Computed values

When hexagonal Cu3Sn (0001) [P63/mmc] (6.5 Å film) is calculated with PET-OMat-S (machine-learned potential), the surface energy γ is 0.97 J m⁻².